Computed values

amorphous InGaZnO4 of low density (5.24 g/cm³), Ga atom (bonded to 4 O; 3.81 Å from the defect) at an O vacancy (charge +2; the missing O was bonded to 1 In, 1 Ga and 1 Zn; nearest metals In at 1.8 Å, Zn at 2.1 Å, Ga at 2.5 Å, Zn at 2.8 Å and Zn at 3.1 Å); LAK on r²SCAN geometries (remark: such values missed their lab check; a learned potential made the glass; includes a lasting rearrangement of the glass); gallium-71 quadrupolar coupling C_Q 22.6 MHz